Compound, Space group, Case, measured, Theory, Remark, ΔEf [eV/atom]
tantalum pentoxide, I4/mmm, -, Ta2O5 (phase not stated): formation enthalpy = -489 kcal/mol (298 K), DFT (r2SCAN), doubtful: it includes the strain energy of another functional's geometry, -2.94
PtCuAl, Fmmm, -, -, MACE-MPA-0 (machine-learned potential), -, -0.30
Mg3Ge, P63/m, -, -, SCAN, doubtful: it includes the strain energy of another functional's geometry, -0.09
Mn6IrPd, P-6m2, -, -, DFT (r2SCAN), "doubtful: a missing or small moment may come from starting with too little spin, or none", 0.28
Sr2PbGeO6, P4/mmm, -, -, revPBE, doubtful: it includes the strain energy of another functional's geometry, -1.64
Zr3Ge3N8, C2, -, -, SevenNet-l3i5 (machine-learned potential), -, -0.66
Be2HgZn3S6, P3m1, -, -, MACE-MPA-0+D3(BJ) (machine-learned potential), -, -0.77
Na2Mn2PAs, P4mm, ferromagnetic order, -, DFT (r2SCAN), doubtful: it includes the strain energy of another functional's geometry, -0.41
Zr4HfO10, Immm, -, -, r2SCAN+D3(BJ), doubtful: it includes the strain energy of another functional's geometry, -3.74
Pb2HgF6, I4/mmm, -, -, DFT (r2SCAN), -, -2.15
GaAlAsSb, R3m, -, -, DFT-PBE, -, -0.24
Pb3ZnS2Se2, I4/mmm, -, -, LAK, doubtful: it includes the strain energy of another functional's geometry, -0.62
InGaP2, P3m1, -, -, DFT-PBE, -, -0.29
Sn5S4Se, Immm, -, -, MACE-MPA-0 (machine-learned potential), -, -0.41
W6AlSiC4, P-6m2, -, -, PET-OMat-S (machine-learned potential), -, 0.10
AuNi3, Pm-3m, -, -, MACE-MPA-0 (machine-learned potential), -, 0.10
In6TeSe2S3, Cm, -, -, RPBE+D3, doubtful: it includes the strain energy of another functional's geometry, -0.53
In2SeS, P-6m2, -, -, PBE+D3(BJ), -, -0.53
Ca3VCAs2, P-6m2, -, -, DFT (r2SCAN), -, -0.45
BeZn3O4, I-42m, -, -, AM05, doubtful: it includes the strain energy of another functional's geometry, -1.67
RuCoAl2, Fm-3m, -, -, DFT-PBEsol, -, -0.62
Eu2InAl3, R-3m, -, -, DFT-PBEsol, -, -0.45
Ga3P2N, Cmc21, -, -, PET-OMAD-S (machine-learned potential), -, -0.38
zirconium diselenide, I41/amd, -, -, r2SCAN+D3(BJ), -, -1.43